amorphous SiO2 with 4.1 OH per nm², etch step (*O)2SiF2 + H2O(g) + H2O(g) → (*O)SiF2(OH) + *OH + H2O(g) (H2O breaking the Si-O back bond, with a second H2O as the proton's relay; once the site has reacted with 1 HF), at the Si that starts bonded to F at 1.57, F at 1.58, O at 1.60 and O at 1.61 Å, whose 1.61 Å bond breaks, 1.45 nm² cell by r2SCAN+rVV10 (remark: one patch of a glass that a learned potential made; one site of one small amorphous model; the surface is metastable, as it has a lower form; charges from the smooth valence density) → atoms-in-molecules charge on the reacting silicon atom in the transition structure 3.28 e
a-Si$_{3}$N$_{4}$ with an areal density of 4.3 per nm² for NH$_{2}$ and 4.3 per nm² for NH, reaction [C2H3O2]* + HfCl4 → Cl* + [C2H3O2]HfCl3 at a full inhibitor layer of acetic acid (bound by AcOH + NH2* → C2H3O2* + NH3; 4.3 per nm²), 1.16 nm² periodic slab model by r2SCAN+rVV10 (remark: one patch of a glass that a learned potential made; the slab has a lower form) → Bader atomic charge of the Si atom taking part in the reaction, at the transition state 3.09 e, Bader atomic charge of the O atom taking part in the reaction, at the transition state -1.27 e, Bader atomic charge of the Hf atom taking part in the reaction, at the transition state 2.55 e, Bader atomic charge of the Cl atom taking part in the reaction, at the transition state -0.72 e